formula; symmetry; case; functional; remark; ΔQ (0/-1) [amu^½ Å]; largest atomic displacement between the 0 and -1 charge states [angstrom]
diamond cubic Si; Fd-3m, #227; platinum–hydrogen defect pair (Pt_Si–H_i), spin magnetic moments of 1 and 0 μB in charge states 0 and -1, respectively; HISS; the spin is unsure; 2.87; 0.26